Simulation summary

With rev-vdW-DF2, we obtain for MoOCl$_2$/t-MoSi$_2$(112) (Si-terminated) (remark: some starts fell apart, so it may be short-lived) a shortest Mo–Si bond length between adsorbate and surface of 2.47 Å, a shortest Mo(adsorbate)–Mo(surface) bond length of 3.09 Å, a shortest Cl–Si bond length between adsorbate and surface of 2.24 Å, a shortest O–Si bond length between adsorbate and surface of 1.66 Å, a shortest O–Mo bond length between adsorbate and surface of 2.31 Å and a longest Mo-Cl bond length in the adsorbate of 2.56 Å.